crystal & symmetry & system & theory & remark & result \\
\hline
Cu$_{2}$PbTe$_{3}$ & Imm2, #44 & - & DFT (r2SCAN) & - & lowest optical phonon at the zone centre (negative if imaginary) 36.75 cm⁻¹ \\
PbGe$_{3}$Si$_{2}$N$_{8}$ & R3m, #160 & - & AK13 & doubtful & hole mass (harmonic mean over directions) 2.432 m_e \\
Na4HCl2Br & P2/m & - & hybrid DFT (HSE06) & - & calculated smallest direct gap 4.981 eV \\
Ga$_{2}$AlPAs$_{2}$ & I$\bar{4}$m2, #119 & - & GFN1-xTB (tight binding) & without LO-TO splitting & highest zone-center phonon 352 cm⁻¹ \\
Cd3Zn4Se7 & R3 & - & r²SCAN+rVV10 & - & formation energy -0.8 eV per atom \\
BeCdSn2SbAs3 & Cm & -1.2% biaxial strain in the (001) plane & SevenNet-0 (machine-learned potential) & - & lowest optical phonon at the zone centre (negative if imaginary) 44.98 cm⁻¹ \\
lithium tetrabromozincate & I$\bar{4}$, #82 & - & LAK & doubtful: it includes the strain energy of another functional's geometry & formation energy -1.6 eV per atom \\
Mg$_{3}$Sc$_{2}$O$_{6}$ & R3m, #160 & - & DFT (LDA) & - & hole mass (harmonic mean over directions) 1.307 m_e \\